Compound  Space group  System  Method  Result
Fe6PtNi2  C2/m  (100) surface, 10.5 Å film  GGA-PBEsol  surface energy per unit area 3.09 J m-2
SnCd2HgS4  I-4  -  r²SCAN  E_f -0.45 eV per atom